* gaseous RuI3, name: ruthenium triiodide: binary-encounter-Bethe (BEB) theory on Hartree-Fock orbitals with an ωB97M-V threshold (remark: not checked against measurements; Hartree-Fock's electronic state may differ from DFT's) peak value of the total electron ionisation cross-section Q_ion 19.1 Å², electron energy at which the ionization cross section peaks 58 eV
* underdense amorphous InGaZnO4 of density 4.75 g/cm³, O atom (of a hydroxyl; neighbours In at 2.08 Å (which has 4 O), In at 2.18 Å (6 O); H at 0.977 Å; 0.98 Å from the defect) at interstitial H (charge -1; as a hydroxyl; nearest metals In at 2.6 Å, Zn at 2.7 Å, In at 2.7 Å, Ga at 3.0 Å and Ga at 3.1 Å): HSE06 on r2SCAN geometries (remark: such values missed their lab check; a learned potential made the glass; metals trap two of the electrons, and in HSE06 such forms are almost never as stable as charge +1; the sign means little, as η is near 1) ¹⁷O C_Q 6.06 MHz, quadrupole asymmetry parameter η 1
* rearranged form of fluorinated rutile TiO2(110), with terminal F and bridging F, after replacing 0.9 O per nm² by 2 F each, periodic surface cell, 1.15 nm² in area: RPBE//r2SCAN+rVV10 (remark: sensitive to the slab's thickness) change in the vacuum level from the unmodified surface, with potentials aligned deep in the slab 0.20 eV
* bulk Si (Fd-3m) containing As_Si defects at a site fraction of 1.56% (7.7×10²⁰ cm⁻³), neutral dopants on a regular lattice, r2SCAN cell of the dopant-free crystal, SOC off: HSE06 on r2SCAN geometries (remark: not checked against measurements) Fermi level position above the conduction band edge of the undoped host in the rigid-band approximation (RBA) at the same electron count 0.243 eV, rigid-band density of states at the Fermi level of the undoped host at the same electron concentration 5.8e+21 per eV per cm³
* hydroxyl-covered monoclinic ZrO2(-111) with a bridging OH density of 4.5 × 10¹⁴ cm⁻², Hf atom (bonded to 4 Cl, and to 2 O of the surface) of intact adsorbed HfCl4, areal coverage of 0.75 per square nanometer: r2SCAN ΔSCF on r2SCAN+rVV10 geometries (remark: its lab check passed, but had no case like this; its calibration, in a metal, may not carry over; a bond of the surface opens; less sure for a transition metal in a compound) Hf 4f7/2 core-level binding energy (CLBE, from the surface's pre-adsorption vacuum level, aligned to one measured peak) 21.75 eV
* wurtzite CoO(0001) with 5.7 bridging OH per nm² (a model of cobalt's native oxide), reaction O-H* + MoO2Cl2 → O-MoO2Cl* + HCl at a full inhibitor layer of acetic acid (bound by AcOH + OH* → C2H3O2* + H2O; 5.7 per nm²), less one molecule per cell,, 1.40 nm² cell, gas at 10 Pa: transition-state theory on r2SCAN+rVV10 (remark: not checked against measurements; a higher saddle may lie on the way; with estimated vibrations) log10 of net reaction events per site per second at 250 °C, disregarding competing reactions 4.2, log10 of net reaction events per site per second at 400 °C, disregarding competing reactions 4.2, log10 of net reaction events per site per second at 550 °C, disregarding competing reactions 4.1
* reaction Co(acac)2(g) + 2/3 Si3H8(g) → CoSi2(s) + 2 CH3CCH(g) + 2 HCHO(g) + 2 CO(g) + 11/3 H2(g), acac: acetylacetonate: rev-vdW-DF2 (remark: this method missed its lab check, putting depositions too far uphill) reaction energy (electronic) 6.56 eV, reaction free energy at 200 °C with each gas at 1 bar 0.27 eV, reaction free energy at 300 °C with each gas at 1 bar -0.87 eV, reaction free energy at 400 °C with each gas at 1 bar -2.00 eV
* H2 adsorbed on Sc/Si-terminated ScSi(010) (axes c < a < b): r2SCAN+rVV10//rev-vdW-DF2 (remark: the same calculation in rev-vdW-DF2 missed its lab check on binding energies) Gibbs free energy change on adsorption (harmonic) at 200 °C and 10 Pa 0.65 eV, Gibbs free energy change on adsorption (harmonic) at 300 °C and 10 Pa 0.82 eV, Gibbs free energy change on adsorption (harmonic) at 400 °C and 10 Pa 0.99 eV
* Ir(CH3)(CO)3/IrAl(110) with mixed Al/Ir termination: rev-vdW-DF2 (remark: this method missed its lab check; some starts fell apart, so it may be short-lived) formation energy ΔE_f with respect to solid iridium and gaseous CH4, H2O and H2 4.30 eV
* Au on Mo's site in free-standing monolayer 2H-MoSe2: rev-vdW-DF2 (remark: not checked against measurements) formation energy of the neutral defect referenced to fcc Au and bcc Mo 5.53 eV
* a-Si3N4 (4.3 F nm⁻², 4.3 NH nm⁻²), etch step (*N)2SiF2 + HF(g) + NH3(g) → (*N)SiF3 + *NH + NH3(g) (HF breaking the Si-N back bond, with NH3 as the proton's relay; once the site has reacted with 1 HF), at the Si atom initially bonded to two F (1.58, 1.58 Å) and two N (1.72, 1.74 Å), 1.72 Å bond cleaved, 1.16 nm² surface cell: rev-vdW-DF2//r2SCAN+rVV10 (remark: r2SCAN+rVV10 missed its lab check on barriers; a higher saddle may lie on the way; a lower adsorbed state, with the proton already passed, may exist; its edge-sharing tetrahedra may be unusually reactive; one patch of a glass that a learned potential made; one site of one small amorphous model; the surface is metastable, as it has a lower form) E_act (adsorbed reactants → TS) 0.82 eV
* gas-phase reaction Ti(NMe2)4(NMe3) → Ti(NMe2)4 + NMe3: r2SCAN-D4//PBE0-D3(BJ) (remark: not checked against measurements; a ligand is only loosely held) reaction enthalpy for bond cleavage at 298 K 16.0 kJ/mol
* self-trapped holes (a peroxide at charge +2) in amorphous In2O3, on atoms within a few Å of an O site at the top of the valence band, originally bonded to In at 2.05 Å, In at 2.07 Å, In at 2.08 Å: DD-PBE0 (remark: a learned potential made the glass; not checked against measurements, and a related check on crystals missed; a single hole may be bound too weakly; one site in one model; includes a lasting rearrangement of the glass) transition level ε(+2/+1) measured down from the CBM 1.10 eV, transition level ε(+1/0) measured down from the CBM 1.63 eV, transition level ε(+2/+1) measured from the VBM 1.57 eV, transition level ε(+1/0) measured from the VBM 1.04 eV
* Mg-doped wurtzite ZnO with Mg on 66.7% of cation sites, (0001) film, in-plane biaxial strain -2%, a single quasi-random Mg32Zn16O48 configuration: r2SCAN+rVV10 (remark: not checked against measurements) c-axis longitudinal acoustic velocity with piezoelectric stiffening 7.91 km/s
* unmodified copper (100), ordered monolayer of the phosphonic acid C4H11O3P (R-PO(OH)2 → RPO3H* + ½ H2, R = butyl), 4.51 molecules/nm², 2 per cell: r2SCAN+rVV10 on rev-vdW-DF2 geometries (remark: this kind of calculation missed its lab check; such changes were mostly too negative) work-function modification Δϕ due to the coating -0.98 eV
* gaseous GeMe(OH), name: hydroxo(methyl)germanium: CCSD(T)//ωB97X-D3(BJ) (remark: not checked against measurements) vertical IE 8.86 eV, IP_ad 8.53 eV, vertical electron affinity EA_v 0.14 eV, adiabatic electron affinity E_ea 0.28 eV, anion vertical detachment energy 0.38 eV
* monoclinic (P21/c) HfO2 with Sr on 3.12% of the cation sites and compensating vacancies on 1.56% of the O sites, clamped to the polar phase's (111) plane at -1% biaxial strain, in its own lowest orientation, one quasi-random Hf31SrO63 cell: GGA-PBEsol (remark: not checked against measurements; the monoclinic phase is strongly distorted) shortest edge length of the pseudo-cubic unit cell 5.049 Å, intermediate pseudo-cubic cell parameter 5.152 Å, max(a_pc, b_pc, c_pc) 5.372 Å
* *CH3C(O)CHC(CH2)O + *O → *CH2C(O)CHC(CH2)O + *OH on Ru(10-11): r2SCAN+rVV10//rev-vdW-DF2 (remark: the same calculation in rev-vdW-DF2 missed its lab check) activation energy relative to the separately adsorbed reactants 1.01 eV
* transition state for diffusion of H into the stepped Mo(321) surface, H at 1.8 at./nm², between its strongest binding sites on the surface and within 2.15 Å below it: rev-vdW-DF2 height of H relative to the top atomic plane of the clean surface -2.16 Å, H–Mo nearest-neighbour distance 1.79 Å, partial charge on H from Bader analysis -0.46 e
* aqueous cleavage of the Ge-S bond of Ge(OH)3-SGeH3 (a cluster model of sulfur-passivated germanium) by HF with H3O⁺, with 3 extra water molecules treated explicitly, 1 mol L⁻¹ preassembled etchant, via an associative pathway: LC-ωPBE-D3(BJ)/SMD//B3LYP-D4 (remark: this method missed its lab check) overall free-energy barrier ΔG‡ (25 °C, largest climb from the reactants or any earlier minimum) 71.5 kJ/mol, log10 of the per-bond transition state theory rate in s⁻¹ at 25 °C with 1 M preformed etchant complex 0.3
* dissociative electron attachment to gas-phase ZrH2 yielding ZrH⁻ + H: CCSD(T)//ωB97X-D3(BJ) (remark: not checked against measurements) thermochemical threshold at 0 K 2.13 eV
* the gas-phase dissociative electron attachment e⁻ + MgEt(NH2) → MgEt + NH2⁻: ωB97M-V//ωB97X-D3(BJ) (remark: not checked against measurements) thermochemical threshold at 0 K 2.95 eV
* In:HfO2 in the non-polar Pbcn phase, with In on 12.5% of cation sites and compensating V_O on 3.12% of O sites, cell and ions relaxed to zero stress, single Hf28In4O62 SQS cell: r²SCAN (remark: not checked against measurements) calculated energy band gap (counting any defect levels) 3.5 eV
* Rh(CH2CHCH2)(CO)2 + H2O → RhH(CH2CHCH2)(OH)(CO)2 (gas phase, oxidative addition): CCSD(T)//ωB97X-D3(BJ) (remark: the same calculation in ωB97M-V missed its lab check on transition metals' reaction enthalpies; a species has a lower, rearranged form) enthalpy change from reactants to products at 298 K 100.0 kJ/mol
* α-cristobalite SiO2(101) with 4.9 single silanols per nm², band of the bend of OH bonded to Hf and Si (mixed with the bend of OH bonded to Si; motion of the slab's own bonds; 2 modes per cell) at the reacting site after the step Hf-O-H* + SiH3(NiPr2) → Hf-O-SiH3* + HNiPr2 (earlier: HfCl4 binds at O-H and loses Cl as HCl, then H2O replaces the grafted group's Cl with OH, releasing HCl (three times)), 1.6 nm² cell: rev-vdW-DF2 (remark: not checked against measurements; the product may have lower forms) IR intensity per cell with the field normal to the surface 14 km/mol
* HfO2 (space group Pca21), complex of interstitial H and interstitial H, charge +1, spin 1/2, about C1 symmetry, nucleus: O with 4 Hf at 2.11 to 2.29 Å, 2.66 Å from the atom with the most spin: HSE (remark: this charge is never the stable one; the electron may be partly the host's own) integrated p spin density inside the atomic PAW sphere 0.034 electrons
* complexation reaction [La(H2O)9]³⁺ + C2H6O7P2²⁻ = [La(C2H6O7P2)(H2O)6]⁺ + 3 H2O in water, ligand, in any protonation state: 1-hydroxyethane-1,1-diphosphonate: r2SCAN-D4/SMD//B3LYP-D4 with no outer waters (remark: the same calculation in ωB97M-V/SMD missed its lab check; the method's mean absolute error on like measurements is 8.8 log units) lg K for complex formation at 25 °C 13.2
* sixth transition state in the aqueous cleavage of the Si-N bond of Si(NH2)3-NH2 (a cluster model of silicon nitride) by water (helped by H2PO4⁻), 3 further explicit waters, etchant at 1 mol/L, associative path; at this point: Si-O breaks and H transfer: ωB97M-V/SMD//B3LYP-D4 WBI(Si–N_leaving) 0.43, IAO-derived charge of the silicon center 1.73 e, leaving-nitrogen IAO charge -0.75 e
* Ni2Si (space group Pnma), nickel–silicon divacancy: GGA-PBEsol (remark: the same calculation in r2SCAN missed its lab check on diffusion in compounds) effective energy of formation of the defect at 300 °C, stoichiometric crystal 1.97 eV
* MoCl4 + SiH4 → MoH(SiH3)Cl4 (gas phase, oxidative addition): transition-state theory with Eckart tunneling on PW6B95-D3(BJ)//ωB97X-D3(BJ) (remark: the same calculation in ωB97M-V missed its lab check on rates; part of the path wasn't followed, so the barrier may be higher; needs a change of spin, so may be far slower; may be far slower at low pressure; a path in another spin may be far faster) log10 of the high-pressure-limit rate constant (cm³ molecule⁻¹ s⁻¹) for the singlet pathway at 100 °C -31.4, log10 of the high-pressure-limit rate constant (cm³ molecule⁻¹ s⁻¹) for the singlet pathway at 200 °C -27.6, log10 of the high-pressure-limit rate constant (cm³ molecule⁻¹ s⁻¹) for the singlet pathway at 300 °C -25.1, log10 of the high-pressure-limit rate constant (cm³ molecule⁻¹ s⁻¹) for the singlet pathway at 400 °C -23.3
* V_O near the Al2O3/Si(001) interface, 3.8 Å from the lower Si(001) interface (interface 2) into the amorphous Al2O3, bonded to 3 Al atoms: HSE (remark: one site in one model; includes a wider rearrangement of the stack; not converged with the cell's size; an unsure charge correction; a lower structure may be missing; this method missed its lab check) ε(+2/0) − E_VBM, Si 0.39 eV, (+2/0) charge transition level below the CBM of Si 0.74 eV, (+2/0) charge transition level above the a-Al2O3 VBM 3.50 eV, E_c − E(+2/0), amorphous Al2O3 1.93 eV
* isolated neutral Ar–In atom pair, lowest electronic state found, relative to the separated-atom limit: scalar-relativistic LDA (remark: not checked against measurements) interatomic potential at 1.2 Å 64.37 eV, interatomic potential at 1.3 Å 44.33 eV, interatomic potential at 1.4 Å 30.49 eV, interatomic potential at 1.5 Å 20.94 eV, interatomic potential at 1.6 Å 14.37 eV, interatomic potential at 1.8 Å 6.769 eV